Simulation summary

Calculations on ZnSn₃O₄ (#6) with r²SCAN+rVV10 yield a volume per atom of 18 A^3/atom.

With r2SCAN, we obtain for ordered In₀.₂Ga₀.₄Al₀.₄As (#8) a volume per atom of 20 A^3/atom.

With r2SCAN, we obtain for ordered Hf₁.₅Zr₃Ti₁.₅FeSe₂ (#157) a volume per atom of 18 A^3/atom.

Calculations on TiMn₂S₄ (#12) with PET-OMat-S (machine-learned potential) yield a volume per atom of 16 A^3/atom.

Calculations on Fe2MoMn (Immm) with PBEsol yield a volume per atom of 12 A^3/atom.

Calculations on Hf2ZrTiN2 (Amm2) with r2SCAN yield a volume per atom of 15 A^3/atom.

With r2SCAN, we obtain for MoFe₂ (#194) (remark: doubtful) a volume per atom of 13 A^3/atom.

With optB86b-vdW, we obtain for Hg₃BeS₄ (#215) a volume per atom of 23 A^3/atom.

With MACE-MPA-0 (machine-learned potential), we obtain for Ag4SnSe5 (I4/m) a volume per atom of 22 A^3/atom.

With PET-OMAD-S (machine-learned potential), we obtain for Nb2WSi4Ge2 (C2) a volume per atom of 14 A^3/atom.

Calculations on SnInSb (#160) with PBEsol yield a volume per atom of 29 A^3/atom.

With HSE03, we obtain for InBPSb (P3m1) a volume per atom of 22 A^3/atom.